Calculated properties

1. Ti$_4$PtSi$_3$ [Pm], +1.5% uniaxial deformation along [001]: PBE electronic DOS in a window of about ±0.2 eV centered on the Fermi energy 0.809 states/eV per atom, E$_{strain}$ 1.121 meV per atom, uniaxial stress (+ tensile, − compressive) 1.636 GPa
2. SnGe$_3$Se$_4$ [Pm], [100] axis strained by +2%, remaining dimensions unchanged: rev-vdW-DF2 E$_{strain}$ 0.962 meV per atom, uniaxial stress (+ tensile, − compressive) 0.691 GPa
3. yttrium thiophosphate [I$\bar{4}$], cell parameters taken from InPS$_4$: PBE average nearest-neighbor distance 2.161 Å, ⟨d⟩ from the Y site to its 4 NNs 2.666 Å
4. AlBNSb [R3m]: PBE+D3 electronic DOS in a window of about ±0.2 eV centered on the Fermi energy 0.145 states/eV per atom